Simulation summary

crystal	space group	case	method	remark	result
(10-10) intermetallic NiCu2Zn3 surface	No. 164	3.5 Å film	BEEF-vdW	-	calculated energy gap 0.00 eV
(11-20) GaGeN2Ti4 surface	No. 187	6.0 Å film	DFT-LDA	-	electron work function 3.61 eV
triple perovskite Ba3CoO9Ta2	-	Co_Ta⁰, 30-atom cell, from the pure elements	r2SCAN meta-GGA	doubtful: the cell isn't fully relaxed	energy of formation 8.99 eV
molybdenum indium oxide (MoInO4)	No. 14	(001) surface, 3.6 Å film	PBEsol+SOC	-	valence band maximum below the vacuum level 4.89 eV
(100) intermetallic BaZn2AlSn surface	No. 107	9.2 Å film	DFT (PBEsol)	-	density of states within about 0.2 eV of the Fermi energy 0.453 states/eV per atom
(100) intermetallic Nb8Ni surface	No. 139	4.8 Å film	HISS	-	calculated energy gap 0.00 eV
InSbSTe2	Pm	sheet, 2 layers	HSE06+D3	-	cleavage energy Ecl 0.21 J m⁻²
cadmium zinc selenide (CdZn6Se7)	No. 160	v_Se⁰ (site 4 of 7), 42-atom cell, from the pure elements	HSE06 hybrid DFT	doubtful: it includes the strain energy of another functional's geometry	energy of formation 3.68 eV
GeN3Sr3	No. 148	-	MACE-MPA-0 (machine-learned potential)	-	bulk modulus 59 GPa
(110) intermetallic ScPdIn2 surface	No. 12	9.0 Å film	HSE12	-	calculated energy gap 0.00 eV
Ba4Au2AsP	P2/m	neutral As vacancy, 32-atom cell	r2SCAN meta-GGA	-	average outward movement of the atoms coordinating the defect site 0.140 angstrom; maximum atomic displacement in the host lattice 0.169 angstrom
Yb4Rh7Sb6	Im-3m	-	PBEsol+SOC	-	density of states within about 0.4 eV of the Fermi energy 0.410 states/eV per atom
ZrCoNi6	P4/mmm	-	r2SCAN meta-GGA	-	magnetization M 0.50 μ_B/atom
Pt3S2Se4	-	freestanding sheet	DFT-LDA	-	electron affinity 4.67 eV
bismuth indium selenide (Bi3InSe6)	No. 8	Hf_Bi (site 1 of 3), 1 in 9	r2SCAN-L	doubtful: it includes the strain energy of another functional's geometry	ΔE_sub -2.16 eV
Pt2S2Se4Ti	No. 164	-	rMS-RPBEl	-	density of states within about 0.4 eV of the Fermi energy 0.305 states/eV per atom
intermetallic Ba3AuGa	No. 69	-	r2SCAN meta-GGA	-	density of states within about 0.4 eV of the Fermi energy 0.778 states/eV per atom
CNSi2Ti4	No. 164	Ga_Si, 1 in 8	DFT (PBEsol)	-	density of states within about 0.4 eV of the Fermi energy 0.407 states/eV per atom
intermetallic Nb2MoGa2	No. 127	H_i⁰, 30-atom cell, from the pure elements	r2SCAN meta-GGA	-	energy of formation -0.35 eV
GeSnSr2Zn2	No. 187	Si_Ge, 1 in 4	r2SCAN+D3(BJ)-ATM	-	ΔE_sub 0.40 eV
CaRhN	P42/mmc	Ir substituting for Rh, 1 in 8	r2SCAN meta-GGA	-	ΔE_sub -0.22 eV
Ti3Se4	P63/m	C substituting for Se (6-fold site), 1 in 16	DFT-LDA	doubtful: the average over energy may be far from the value at the Fermi level itself, and can even change the other way	density of states within about 0.4 eV of the Fermi energy 0.648 states/eV per atom
CaRuP	P4/nmm	(100) surface, 12.1 Å film	DFT-LDA	doubtful: it includes the strain energy of another functional's geometry	surface energy γ 1.47 J m⁻²
ordered Hf0.5Ti0.5Se2	No. 10	vanadium substitutional on Ti, 1 in 4	r2SCAN+D3(BJ)	-	ΔE_sub 1.68 eV
MnGa2O4	C2/m	(010) surface, 4.5 Å film	r2SCAN+rVV10	not the ground state	magnetization M 0.71 μ_B/atom
intermetallic Ti8Ir2Ga	No. 12	-	r2SCAN+D3(BJ)+SOC	-	density of states within about 0.4 eV of the Fermi energy 0.988 states/eV per atom
ordered Rb0.8K0.2F	No. 87	-	r2SCAN meta-GGA	-	E_f -2.88 eV per atom
lithium rhenium bromide (Li2ReBr6)	No. 162	freestanding sheet, 2 layers	r2SCAN+rVV10	not the ground state	valence band maximum below the vacuum level 6.69 eV
zirconium bismuth antimonide (Zr6BiSb)	No. 200	Cd_Bi, 1 in 4	DFT-LDA	doubtful: it includes the strain energy of another functional's geometry	ΔE_sub 0.69 eV
trirutile MgO6Ta2	-	Co_Mg, 1 in 4	r2SCAN meta-GGA	-	ΔE_sub 3.94 eV
MgCd2Zn3S6	P31m	(10-10) surface, 5.9 Å film	MACE-MPA-0 (machine-learned potential)	-	surface energy γ 0.35 J m⁻²
WCo2Ni	I-4m2	(100) surface, 3.5 Å film	HSE06 hybrid DFT	-	magnetization M 1.00 μ_B/atom